Formula	Symmetry	System	Method	Remark	Result
Sr2ZrSnO6	P4mm	-	r2SCAN+rVV10	-	cell volume per atom 14 A^3/atom
In1 O3 Sc1	#12	-	r²SCAN	doubtful: it includes the strain energy of another functional's geometry	enthalpy of formation -2.8 eV per atom
Bi1 La1 O1 S2	-	free-standing 2D crystal, in-plane strain: +1.6%, biaxial	HSE06@PBE	-	VBM depth below vacuum 5.7 eV
Ag2 Pb1	#191	-	r²SCAN	-	enthalpy of formation 0.1 eV per atom